Relaxed structures from a DFT study of interstitial H near the interface of amorphous HfO2 on monolayer WSe2

They can include metastable forms and reference structures, such as a clean host or a free molecule. Learned potentials proposed many of the starting structures, and made any amorphous part.

A periodic cell (H17Hf100O208Se64W32, charge +1), relaxed in HSE06+D3(BJ):
421
Lattice="13.1978 11.4296 0 -13.1978 11.4296 0 0 0 20.1295" pbc="T T T"
Se -2.863 3.544 1.55
Se 8.673 12.127 1.542
Se 6.984 14.983 1.539
Se -4.546 17.856 1.543
Se 0.404 3.545 1.593
Se 3.668 3.522 1.632
Se -4.549 6.434 1.551
Se -1.231 6.41 1.577
Se 2.035 6.415 1.609
Se 5.292 6.4 1.577
Se -9.543 9.313 1.647
Se -6.191 9.304 1.604
Se -2.877 9.286 1.585
Se 0.399 9.273 1.598
Se 3.65 9.305 1.61
Se 7.006 9.291 1.562
Se 10.323 9.278 1.576
Se -11.162 12.113 1.646
Se -4.534 12.126 1.571
Se -1.238 12.128 1.595
Se 2.024 12.12 1.62
Se 11.975 12.129 1.597
Se -7.873 12.152 1.643
Se 5.322 12.153 1.6
Se -6.218 14.97 1.566
Se -2.867 14.973 1.564
Se 0.398 14.981 1.593
Se 3.659 14.962 1.617
Se -1.231 17.841 1.579
Se 5.294 17.849 1.588
Se 2.035 17.856 1.622
Se 0.406 20.704 1.614
W -1.253 2.604 3.243
W 3.665 5.447 3.248
W -6.203 5.462 3.183
W -2.896 5.456 3.194
W 0.384 5.454 3.242
W -7.863 8.344 3.228
W -4.537 8.333 3.219
W -1.25 8.311 3.24
W 5.333 8.341 3.191
W 8.654 8.33 3.201
W -6.18 11.202 3.248
W -2.892 11.183 3.243
W 7.016 11.197 3.205
W 10.304 11.183 3.225
W -4.534 14.039 3.206
W -1.252 14.031 3.247
W 8.66 14.039 3.181
W 5.347 14.059 3.236
W -6.2 16.896 3.185
W -2.896 16.888 3.202
W 3.668 16.875 3.249
W -1.252 19.739 3.243
W 2.024 2.591 3.283
W 2.038 8.322 3.258
W -12.809 11.167 3.288
W -9.51 11.187 3.31
W 0.388 11.167 3.27
W 3.685 11.185 3.267
W 2.024 14.019 3.27
W -7.85 14.059 3.27
W 0.383 16.886 3.251
W 2.039 19.753 3.286
Se -4.551 6.405 4.833
Se 5.349 6.431 4.816
Se 6.996 9.281 4.845
Se 7.038 15.004 4.835
Se -4.555 17.847 4.834
Se 5.351 17.846 4.829
Se -2.921 3.569 4.859
Se 0.369 3.568 4.913
Se 3.672 3.56 4.915
Se -1.275 6.402 4.887
Se 2.016 6.412 4.891
Se -9.489 9.261 4.936
Se -6.19 9.276 4.878
Se -2.898 9.27 4.893
Se 0.387 9.256 4.916
Se 3.712 9.265 4.888
Se 10.285 9.274 4.879
Se -1.259 12.133 4.912
Se 2.037 12.116 4.93
Se 11.923 12.137 4.909
Se -7.81 12.163 4.935
Se -4.53 12.156 4.891
Se 5.385 12.154 4.89
Se 8.655 12.151 4.857
Se -6.153 15.019 4.852
Se -2.911 15.002 4.874
Se 0.376 14.992 4.911
Se 3.678 14.976 4.899
Se -1.276 17.834 4.894
Se 2.022 17.829 4.907
Se 0.374 20.684 4.931
Se -11.17 12.125 4.953
H -7.306 6.501 7.014
H 5.849 6.688 7.007
H 2.769 5.499 7.218
H 2.852 17.139 7.186
O -7.707 14.87 7.276
O 5.428 14.862 7.272
H -4.703 18.535 7.315
H -4.799 6.954 7.362
H 0.318 0.333 7.558
O 3.519 5.979 7.584
H 0.292 11.698 7.566
O 0.031 10.788 7.75
O 0.948 13.556 7.744
O 0.868 2.059 7.754
O -2.249 2.639 7.762
O -2.226 13.922 7.835
O 3.533 17.481 7.772
O 0.141 22.264 7.767
O -7.008 6.203 7.883
O 6.079 6.361 7.886
O 3.227 9.288 7.865
O -4.871 7.658 8.015
O 8.385 7.767 8.007
Hf 5.937 13.121 8.022
Hf -7.234 13.141 8.081
O -9.195 12.392 8.249
O 4.013 12.401 8.204
O -10.438 9.438 8.281
O 7.955 12.673 8.308
O -0.04 5.023 8.393
O 1.059 7.727 8.467
O -5.245 12.775 8.463
O -0.102 16.473 8.532
Hf -0.558 3.176 8.644
Hf -0.522 14.598 8.617
O 1.06 19.063 8.623
Hf 4.966 4.731 8.679
Hf 5.052 16.091 8.783
Hf 3.044 7.59 8.859
O -1.334 8.559 8.853
O 5.986 11.145 8.944
O -1.266 20.051 8.924
O -2.549 6.287 8.95
O -7.187 11.21 9.01
Hf -10.862 13.31 9.003
Hf 2.405 13.328 9.021
O -2.562 17.844 9.02
O 3.157 3.762 9.105
Hf 9.801 13.32 9.117
Hf 3.052 18.982 9.118
Hf 0.656 21.035 9.144
O -8.155 8.666 9.194
Hf 0.465 9.609 9.217
Hf 4.053 10.448 9.214
Hf -3.252 8.141 9.308
Hf -9.128 10.54 9.344
O 3.234 15.222 9.295
Hf -3.217 19.725 9.34
O 5.073 8.514 9.442
Hf -3.302 13.442 9.352
Hf -0.452 6.652 9.462
Hf -6.505 7.476 9.464
Hf 6.822 7.481 9.503
Hf -0.536 18.131 9.546
O 9.823 11.082 9.575
O 2.087 11.368 9.631
O 8.89 15.075 9.611
O -4.472 15.171 9.613
O 5.874 14.234 9.676
O -7.441 14.323 9.725
O -5.119 9.149 9.837
O -3.348 11.24 9.752
O 8.083 9.168 9.911
Hf -5.387 11.195 9.902
Hf 7.756 11.172 9.865
O -11.06 11.481 9.951
O -1.575 1.391 10.101
O 4.511 17.817 10.08
O 0.941 2.882 10.247
O 3.921 6.029 10.178
O 0.814 14.302 10.231
O 6.597 16.717 10.235
O -6.817 16.934 10.159
O 2.37 9.013 10.32
O -1.514 12.789 10.316
O -1.925 15.095 10.307
O -1.627 3.819 10.409
H -8.818 13.928 10.526
Hf -3.197 5.143 10.578
O 1.441 6.225 10.603
Hf -3.314 16.622 10.586
O 1.962 17.65 10.649
O -4.414 18.456 10.742
O 2.246 20.494 10.697
O -4.309 6.992 10.772
Hf 2.311 4.471 10.924
O -0.109 10.722 10.925
O -0.227 22.012 10.933
O -0.042 8.196 11.023
O 8.423 12.806 10.968
O -9.61 13.554 10.989
Hf -5.914 14.722 11.036
Hf 7.346 14.737 11.018
O -4.843 12.877 11.1
O 3.054 13.3 11.12
Hf 2.284 15.717 11.08
O -2.708 9.02 11.171
Hf 11.082 11.183 11.231
O -0.017 19.359 11.19
O -1.592 6.224 11.284
O 4.237 10.763 11.335
O -2.709 20.4 11.254
O -8.781 10.699 11.4
Hf -2.051 11.104 11.402
O -1.667 17.509 11.381
O -6.748 7.818 11.561
O 6.394 7.801 11.647
O -6.054 10.463 11.734
O 7.045 10.474 11.697
Hf 1.774 11.303 11.706
Hf -0.513 2.711 11.815
Hf -0.65 14.075 11.801
Hf 5.142 6.071 11.859
Hf 1.758 7.844 11.926
Hf -11.621 10.906 11.903
Hf 5.339 17.46 11.913
O -4.317 4.329 12.091
Hf -4.679 8.713 12.067
Hf 8.42 8.738 12.118
O -4.4 15.779 12.104
Hf 1.79 19.113 12.171
O -6.904 13.302 12.343
O 6.36 13.295 12.257
O 3.832 16.115 12.265
O 0.92 4.219 12.4
O 3.687 4.69 12.364
O 3.798 7.812 12.384
Hf 4.452 12.695 12.408
O 0.792 15.66 12.391
O -6.917 15.874 12.489
O 3.886 19.224 12.51
Hf -1.414 7.706 12.589
Hf 5.242 9.369 12.571
Hf -8.738 12.55 12.556
O 11.273 12.726 12.585
O 6.351 15.798 12.603
O 0.774 1.242 12.676
Hf -7.834 9.291 12.654
O 0.761 12.771 12.678
Hf -1.49 19.078 12.669
O -1.94 12.678 12.782
O 1.494 9.661 12.931
O 9.369 10.641 12.884
O -3.785 10.668 12.914
Hf -5.511 11.927 13.162
Hf 7.669 11.906 13.153
O 1.365 20.829 13.225
O -10.295 11.551 13.336
O -1.524 15.156 13.299
O -1.31 3.689 13.403
O 0.55 7.176 13.427
O 2.97 11.699 13.351
O -3.332 8.051 13.489
O -1.231 9.647 13.479
O 0.444 18.385 13.542
O 5.579 11.293 13.596
O -3.488 19.517 13.585
O -5.951 8.849 13.718
O 7.088 8.965 13.743
O -7.551 11.237 13.671
O 8.634 13.619 13.733
O -4.658 13.687 13.8
O -1.2 20.813 13.807
O 3.778 13.975 13.921
Hf 7.945 15.605 13.946
Hf -5.4 15.659 13.911
O -9.52 13.858 13.968
O 5.412 17.764 14.047
O -1.588 6.218 14.091
O 5.1 6.278 14.057
Hf -0.113 16.46 14.116
O -5.306 17.651 14.134
Hf -2.581 2.344 14.213
Hf 0.204 5.082 14.197
O -5.076 6.174 14.198
O -1.843 17.647 14.157
Hf -2.703 13.852 14.292
Hf 4.211 4.345 14.408
Hf 1.949 13.115 14.443
Hf 4.471 15.803 14.408
Hf -11.338 12.938 14.49
O 2.538 5.552 14.599
O 4.687 9.008 14.591
O 2.911 17.033 14.577
O -8.27 8.974 14.679
Hf 0.498 9.701 14.719
Hf 10.313 9.91 14.82
Hf -2.857 10.03 14.781
O 0.619 14.573 14.831
O 0.746 3.143 14.889
O -7.024 15.254 15.023
O -3.539 4.122 15.091
Hf -3.262 6.458 15.137
Hf 6.504 7.549 15.07
O -5.495 11.334 15.142
O 7.636 11.434 15.133
O 10.561 11.943 15.097
O -3.635 15.702 15.131
Hf 3.317 7.291 15.242
Hf -6.368 7.504 15.185
O 6.375 15.321 15.152
Hf -3.543 17.908 15.206
Hf 0.423 20.726 15.188
O -2.978 12.083 15.288
Hf 3.673 18.715 15.279
O 1.353 11.372 15.373
O -11.968 11.221 15.479
Hf -7.527 10.696 15.632
Hf 5.566 10.766 15.556
O 1.745 8.519 15.727
O -1.097 10.393 15.842
O 2.288 20.071 15.778
O -2.896 8.332 15.929
O -1.66 2.534 16.099
O -1.74 14.044 16.131
O -0.105 16.599 16.117
O -2.942 19.665 16.05
O -1.212 21.543 16.209
O -0.017 5.185 16.265
O -7.829 7.019 16.438
O 7.842 7.015 16.434
O 5.024 7.138 16.373
O 2.308 2.048 16.495
O 4.187 3.999 16.511
O 2.294 13.574 16.454
O 4.306 15.397 16.508
O -5.004 6.891 16.579
O 6.529 9.391 16.63
O -6.489 9.334 16.676
O 6.036 12.534 16.707
O -7.114 12.57 16.657
O 0.079 19.252 16.687
O 3.965 11.099 16.811
Hf 0.23 3.197 16.947
O -2.696 5.61 16.852
O 9.544 10.573 16.918
O -9.137 11.065 16.855
Hf -4.858 12.181 16.949
O 8.13 14.232 16.947
O -5.073 14.254 16.863
Hf 0.203 14.665 16.89
Hf 11.442 11.938 17.046
Hf 8.222 12.15 17.023
Hf -7.022 14.779 17.011
O 2.784 6.632 17.061
O -3.459 10.551 17.055
Hf -1.78 11.965 17.102
O 3.123 18.009 17.098
Hf -3.097 3.621 17.224
Hf 6.238 14.868 17.153
O -3.311 17.22 17.17
O -0.597 7.943 17.343
Hf -3.135 15.152 17.345
Hf -11.249 11.564 17.44
Hf 1.94 11.611 17.396
O 0.089 1.131 17.614
O 0.088 12.63 17.562
Hf 1.871 19.43 17.833
Hf 1.468 7.968 17.893
Hf -2.443 8.83 17.86
O 9.958 12.977 17.901
O -6.804 16.573 17.922
Hf -0.639 17.637 17.872
Hf -2.686 20.377 17.923
O -3.217 13.061 17.996
Hf 3.203 3.106 18.087
Hf -0.951 5.979 18.07
Hf 3.214 14.603 18.052
O -1.318 15.622 18.141
O 6.545 16.555 18.135
O -1.312 3.933 18.241
Hf 4.609 6.474 18.188
O 1.357 9.963 18.26
O 1.417 15.271 18.311
Hf -5.142 17.785 18.271
Hf 4.888 17.876 18.28
O 1.471 21.341 18.312
O 1.407 3.698 18.428
Hf -8.113 11.963 18.45
Hf 5.03 11.955 18.447
Hf -4.777 6.578 18.496
O -5.856 11.479 18.539
Hf 6.87 9.367 18.605
O -1.399 10.469 18.631
O 7.275 11.404 18.612
O -7.976 14.034 18.639
O 8.721 8.359 18.7
Hf -6.181 9.448 18.659
O 5.204 14.017 18.683
O -4.344 8.63 18.758
H -0.439 10.334 18.754
O 11.477 10.597 18.778
O -10.069 12.563 18.809
O 3.075 12.612 18.766
O -1.829 18.894 18.793
O -4.096 4.593 18.878
O -2.581 7.011 18.851
O 6.309 7.436 18.908
O 0.926 18.075 18.908
O 0.714 6.55 19.022
O -6.613 7.477 19.004
O 3.456 8.031 18.951
O -4.32 15.936 18.992
O 3.757 19.493 18.973
O 3.563 4.97 19.136
H -0.832 21.884 19.123
H -9.005 8.909 19.24
H 3.915 8.864 19.196
O 5.12 10.105 19.195
O 3.677 16.408 19.151
H 2.778 16.772 19.241
H 2.64 5.255 19.27
O -7.958 10.169 19.281
H 8.478 15.478 19.366
H -4.834 15.363 19.568

A periodic cell (H17Hf100O208Se64W32, charge -1), relaxed in HSE06+D3(BJ):
421
Lattice="13.1978 11.4296 0 -13.1978 11.4296 0 0 0 20.1295" pbc="T T T"
Se -4.575 6.398 1.542
Se -6.235 14.941 1.535
Se 6.955 14.94 1.549
Se -4.563 17.829 1.544
Se -2.894 3.507 1.555
Se 0.368 3.51 1.579
Se 3.633 3.489 1.596
Se -1.266 6.378 1.564
Se 1.999 6.388 1.591
Se 5.273 6.379 1.558
Se 0.368 9.244 1.598
Se 10.296 9.246 1.578
Se -9.574 9.265 1.616
Se -6.219 9.259 1.571
Se -2.908 9.251 1.578
Se 3.627 9.28 1.611
Se 6.992 9.262 1.572
Se -11.203 12.08 1.614
Se -7.902 12.112 1.593
Se -4.555 12.094 1.554
Se -1.261 12.1 1.604
Se 1.998 12.084 1.633
Se 5.297 12.112 1.615
Se 8.641 12.089 1.556
Se 11.935 12.09 1.591
Se -2.891 14.939 1.564
Se 0.37 14.942 1.603
Se 3.632 14.918 1.625
Se -1.255 17.798 1.587
Se 2.001 17.808 1.617
Se 5.264 17.801 1.578
Se 0.371 20.661 1.602
W -1.28 2.565 3.239
W -6.229 5.428 3.18
W -2.923 5.423 3.193
W 0.351 5.42 3.228
W 3.636 5.409 3.217
W -7.892 8.306 3.202
W -4.572 8.297 3.205
W -1.281 8.274 3.233
W 5.307 8.309 3.191
W 8.631 8.296 3.21
W -2.925 11.149 3.236
W 10.277 11.146 3.235
W -6.216 11.163 3.211
W 6.989 11.16 3.222
W -7.88 14.02 3.226
W -4.57 14.004 3.193
W 5.319 14.02 3.249
W 8.633 14.002 3.192
W 3.64 16.839 3.247
W -6.228 16.856 3.168
W -2.923 16.851 3.205
W -1.279 19.702 3.242
W 1.999 2.556 3.258
W 2.011 8.288 3.255
W -12.837 11.131 3.269
W -9.541 11.149 3.262
W 0.359 11.132 3.281
W 3.657 11.149 3.282
W -1.283 13.997 3.257
W 1.996 13.983 3.282
W 0.355 16.847 3.259
W 2.012 19.715 3.268
Se -4.581 6.376 4.829
Se 5.313 6.382 4.792
Se -6.203 14.975 4.835
Se 7.012 14.975 4.84
Se -4.59 17.801 4.831
Se 5.324 17.819 4.822
Se -2.941 3.534 4.864
Se 0.351 3.53 4.898
Se 3.657 3.519 4.887
Se -1.3 6.366 4.882
Se 1.994 6.365 4.874
Se -9.514 9.236 4.905
Se -6.228 9.249 4.854
Se -2.935 9.235 4.882
Se 0.355 9.213 4.915
Se 3.682 9.221 4.903
Se 6.969 9.239 4.855
Se 10.266 9.236 4.887
Se -11.186 12.088 4.924
Se -7.856 12.121 4.882
Se -4.579 12.116 4.872
Se -1.299 12.095 4.918
Se 2.006 12.081 4.943
Se 5.355 12.118 4.906
Se 8.631 12.116 4.874
Se 11.908 12.099 4.907
Se 3.653 14.945 4.908
Se -2.953 14.962 4.874
Se 0.346 14.955 4.923
Se -1.305 17.799 4.9
Se 1.998 17.802 4.903
Se 0.356 20.652 4.918
H 5.763 6.775 6.973
H -7.362 6.668 7.06
H 2.731 5.729 7.232
H 2.83 17.143 7.2
H -4.679 7.027 7.343
O -7.704 14.827 7.326
O 5.45 14.855 7.262
H -4.692 18.502 7.303
H 0.391 0.349 7.538
H 0.36 11.801 7.557
O 3.477 6.152 7.668
O 0.127 10.872 7.71
O 3.552 17.532 7.703
O 0.172 22.274 7.677
O 0.954 2.087 7.765
O -2.202 2.513 7.833
O 6.093 6.426 7.808
O 0.929 13.51 7.777
O -2.246 13.967 7.816
O -7.045 6.304 7.895
O -4.778 7.715 8.009
O 8.43 7.759 7.973
Hf 5.957 13.158 8.109
O -10.324 9.363 8.2
O 2.785 9.418 8.212
O 4.015 12.399 8.291
Hf -7.244 13.186 8.343
O -9.13 12.394 8.373
O -0.099 5.067 8.479
O -5.226 12.824 8.501
O 7.962 12.801 8.456
O -0.104 16.467 8.479
O 1.062 19.103 8.548
Hf -0.485 3.188 8.609
O 1.021 7.702 8.55
O -7.089 10.908 8.569
Hf -0.53 14.593 8.62
Hf 5 4.792 8.665
Hf 4.999 16.138 8.719
O -1.272 8.656 8.933
O 6.03 11.142 8.944
O -1.243 20.052 8.91
O -2.509 17.805 9.022
O 3.165 3.81 9.081
O -2.509 6.402 9.058
Hf 2.96 7.545 9.126
Hf 0.63 9.671 9.121
Hf -10.798 13.327 9.093
Hf 2.382 13.338 9.089
O 3.168 15.228 9.109
Hf 3.002 18.94 9.147
Hf 0.676 21.08 9.098
Hf -9.014 10.447 9.218
Hf -3.194 8.264 9.343
O 4.952 8.541 9.329
Hf 4.054 10.504 9.296
Hf -3.304 13.438 9.334
Hf -3.17 19.666 9.319
Hf 6.807 7.584 9.422
O -8.189 8.451 9.383
Hf 9.952 13.473 9.37
Hf -6.344 7.47 9.499
Hf -0.455 6.703 9.58
O -4.428 15.168 9.627
O 8.785 15.19 9.623
Hf -0.447 18.113 9.557
O -3.401 11.224 9.713
O 9.881 11.271 9.734
O 5.82 14.347 9.704
O 8.156 9.231 9.843
Hf -5.507 11.22 9.845
O -11.084 11.387 9.786
O -7.398 14.656 9.786
O -5.1 9.175 9.886
Hf 7.822 11.253 9.878
O 2.095 11.428 9.851
O 6.455 5.723 10.106
O 0.862 2.937 10.215
O 4.003 5.998 10.216
H -7.026 12.48 10.239
O -1.442 12.775 10.195
O 0.851 14.369 10.229
O 6.482 16.918 10.191
O 4.051 17.401 10.24
O -1.418 1.352 10.284
O -1.882 3.648 10.32
O -1.88 15.087 10.335
Hf -3.256 5.189 10.619
O 1.609 6.259 10.6
O 2.234 9.06 10.634
Hf -3.279 16.614 10.597
O 1.64 17.673 10.607
O 2.246 20.455 10.628
O -4.35 18.484 10.743
O -4.384 7.028 10.752
O -0.189 10.594 10.938
O -0.133 22.001 10.9
Hf 2.424 4.386 10.963
Hf 7.306 14.768 11.03
Hf 2.399 15.787 11.006
O 8.371 12.903 11.092
O -9.978 13.578 11.097
O 3.201 13.606 11.121
Hf -5.851 14.645 11.063
O -0.078 8.038 11.214
O -4.75 12.852 11.177
O -0.072 19.442 11.203
O -2.686 20.441 11.214
O -2.709 8.993 11.25
O -8.843 10.729 11.292
O 4.328 10.784 11.344
Hf 11.182 11.114 11.345
Hf -2.091 11.158 11.297
O -1.612 6.072 11.417
O -1.628 17.511 11.386
O -6.796 7.828 11.61
O 6.405 7.917 11.552
O -6.101 10.478 11.718
O 7.093 10.523 11.687
Hf -0.524 2.638 11.8
Hf 5.261 6.101 11.842
Hf -11.485 10.981 11.79
Hf -0.556 14.101 11.786
Hf 1.63 10.979 11.863
Hf 5.225 17.493 11.91
O -4.341 4.349 12.129
Hf 1.73 7.738 12.139
Hf -4.736 8.769 12.093
Hf 8.475 8.766 12.059
O -4.302 15.717 12.121
Hf 1.718 19.158 12.13
O 6.279 13.348 12.303
O 0.913 4.22 12.361
O 3.812 4.692 12.368
O 3.84 7.823 12.439
Hf -8.746 12.699 12.351
Hf 4.376 12.717 12.414
O 0.901 15.67 12.391
O 3.771 16.106 12.422
O -6.857 13.414 12.492
O -6.787 15.944 12.453
O 6.351 15.886 12.531
O 3.822 19.217 12.46
O 0.785 1.227 12.625
Hf -7.906 9.361 12.601
Hf 5.303 9.386 12.593
O -1.959 12.728 12.645
Hf -1.485 7.656 12.683
O 0.734 12.679 12.678
Hf -1.491 19.077 12.657
O 11.29 12.66 12.751
O -3.798 10.645 12.927
O 9.385 10.677 12.888
Hf 7.638 11.964 13.125
O 1.372 9.466 13.189
Hf -5.517 11.951 13.15
O 1.384 20.928 13.159
O -1.422 3.703 13.308
O -10.207 11.608 13.27
O 2.925 11.606 13.329
O -1.379 15.14 13.349
O -3.435 19.491 13.508
O 0.457 7.025 13.566
O -3.445 8.072 13.566
O -7.586 11.272 13.6
O 5.603 11.305 13.62
O 0.453 18.514 13.606
O -6.046 8.935 13.732
O 7.186 8.944 13.693
O -1.264 20.951 13.659
O -1.221 9.446 13.788
O 8.574 13.686 13.789
O -4.577 13.66 13.871
O -9.47 13.896 13.937
Hf -5.323 15.639 13.915
Hf 7.857 15.653 13.941
O 5.284 6.324 14.029
O 3.687 13.891 14.001
Hf 0.019 5.017 14.082
O -5.214 6.217 14.144
Hf 0.056 16.469 14.147
O -5.171 17.637 14.101
O -1.738 17.618 14.149
O 5.228 17.726 14.084
Hf -2.653 2.392 14.248
O -1.765 6.193 14.165
Hf -2.612 13.815 14.241
Hf 4.317 4.358 14.378
Hf -11.277 12.973 14.409
Hf 4.278 15.772 14.446
Hf 1.865 12.957 14.47
O 2.755 5.604 14.587
O -8.399 8.994 14.63
O 4.859 8.998 14.616
O 2.686 17.013 14.622
O 0.684 3.088 14.794
Hf -2.904 9.962 14.813
Hf 10.266 10.023 14.769
O 0.691 14.555 14.87
Hf 0.37 20.861 15.024
Hf -6.575 7.536 15.094
Hf 6.679 7.533 15.057
O -5.512 11.413 15.143
O 7.687 11.378 15.112
O -6.936 15.315 15.059
O 6.24 15.282 15.078
O -3.579 4.254 15.153
Hf -3.444 6.484 15.193
Hf 3.569 7.295 15.244
Hf 0.392 9.339 15.151
O -2.674 11.995 15.15
O -3.579 15.687 15.156
Hf -3.42 17.914 15.163
O 10.224 12.075 15.292
Hf 3.493 18.713 15.264
O -11.925 11.248 15.401
Hf -7.569 10.751 15.549
O 1.214 11.249 15.46
Hf 5.643 10.738 15.559
O 2.224 8.669 15.777
O 2.037 20.001 15.782
O -2.993 19.776 15.936
O -2.982 8.294 16.028
O -1.23 21.758 16
O -1.695 2.584 16.1
O -0.042 5.136 16.096
O -1.701 14.035 16.122
O -1.231 10.162 16.211
O -0.052 16.612 16.179
O 2.295 2.084 16.443
O -8.021 7.107 16.423
O 5.254 7.103 16.399
O -5.212 18.302 16.431
O 4.239 3.971 16.502
O -5.26 6.91 16.467
O 2.292 13.501 16.492
O -6.569 9.375 16.627
O 6.694 9.371 16.6
O 4.233 15.404 16.552
O -0.017 7.848 16.654
O -7.139 12.569 16.673
O 6.084 12.571 16.658
O -9.182 11.091 16.799
O 4.038 11.082 16.818
Hf 0.246 3.208 16.86
Hf 8.323 12.2 16.937
O -5.084 14.294 16.909
O 8.138 14.279 16.881
Hf 0.231 14.648 16.926
O -0.331 19.442 16.884
O -3.636 10.637 17.006
Hf -4.958 12.211 17.006
O -3.064 5.825 17.143
O 3.022 6.581 17.067
Hf -1.781 11.993 17.077
Hf 11.403 11.999 17.127
Hf -7.012 14.838 17.058
Hf 6.199 14.791 17.067
O -2.996 17.257 17.106
O 2.936 18.02 17.089
O 9.646 10.599 17.153
Hf -3.088 3.724 17.284
Hf -3.116 15.143 17.261
Hf -11.252 11.591 17.376
Hf 1.947 11.567 17.411
O 0.094 1.18 17.57
O 0.079 12.606 17.601
Hf -0.748 6.176 17.809
Hf 1.766 7.994 17.817
Hf 1.655 19.433 17.841
Hf -2.362 20.327 17.794
Hf -2.59 8.986 17.892
O -3.249 13.074 17.936
Hf -0.833 17.543 17.934
O 9.98 13.11 17.995
O -6.718 16.569 18.03
O 6.45 16.559 18.026
Hf 3.211 3.133 18.053
O -1.275 4.139 18.121
Hf 3.212 14.523 18.096
Hf 4.785 6.471 18.218
O -1.309 15.518 18.184
Hf 4.702 17.882 18.23
O 1.421 3.774 18.329
Hf -5.072 6.396 18.321
O 1.402 9.928 18.282
Hf -4.992 17.872 18.308
O 1.4 21.389 18.286
Hf -8.146 11.948 18.426
Hf 5.094 11.92 18.427
O 1.419 15.171 18.396
Hf 7.102 9.427 18.547
O 7.334 11.475 18.539
O 8.888 8.381 18.601
Hf -6.237 9.4 18.592
O -5.915 11.451 18.589
O -7.981 14.017 18.649
O -4.403 8.392 18.684
O 11.773 10.539 18.692
O 5.229 13.996 18.665
O -1.814 7.506 18.828
O -1.655 10.638 18.788
O 3.125 12.541 18.797
O -10.097 12.577 18.766
O 0.835 6.614 18.855
O -6.786 7.459 18.936
O 6.499 7.488 18.911
O 3.672 8.068 18.949
O -4.186 16.007 18.941
O 0.795 18.04 18.902
H -0.478 21.848 18.874
O -4.219 4.553 18.951
O -1.942 18.825 18.954
O 3.575 19.481 18.956
O 3.645 4.971 19.128
H -0.743 10.499 19.074
H 2.733 5.299 19.216
H -9.144 8.886 19.182
H 4.174 8.897 19.165
O -8.014 10.1 19.185
O 5.289 10.089 19.18
O 3.61 16.38 19.159
H 2.69 16.684 19.254
H -4.738 15.438 19.484
H 8.459 15.393 19.504
